Computed values

amorphous phase of In-Ga-Zn-O with 5:1:3 cation stoichiometry, O atom (neighbours Ga at 1.83 Å (which has 4 O), In at 2.07 Å (5 O), In at 2.18 Å (6 O)), pristine, quenched model 5, 1 eV broadening, energies calibrated against the measured ZnO peak
functional: r²SCAN with a full core hole
remark: not checked against measurements; a learned potential made the glass
maximum cross-section σ_max of the 1st of 2 O K-edge absorption peaks: 1.17 Mb
maximum cross-section σ_max of O K-edge absorption peak 2 of 2: 1.02 Mb

otherwise pristine GaP(110) surface, reaction C2H5* + H* → C2H6(g) (recombinative desorption) at two top atoms that face each other across a trough (Ga-C2H5 and P-H), 1.25 nm² supercell
functional: r²SCAN+rVV10
remark: this method missed its lab check on barriers
barrier height ΔE‡: 1.18 eV
reverse activation barrier E_a,r with respect to the adsorbed products: 1.70 eV

gas-phase formation of Ru(CH3O)F4 and HF from RuF5 and CH3OH by protonolysis
functional: r²SCAN-D4//ωB97X-D3(BJ)
remark: the same calculation in ωB97M-V missed its lab check on transition metals' reaction enthalpies
298 K reaction enthalpy: -69.4 kJ mol⁻¹

monoclinic HfO2 (space group P21/c), La_Hf-Zr_Hf pair, charge 0, spin 1/2, about C1 symmetry, nucleus: Zr with 7 O at 1.97 to 2.27 Å, part of the defect, 3.89 Å from the atom with the most spin
functional: PBEsol on HSE06 geometries
remark: the isotropic part lacks core polarization
b(⁹¹Zr) (axial hf coupling, A∥ = a + 2b): -0.07 MHz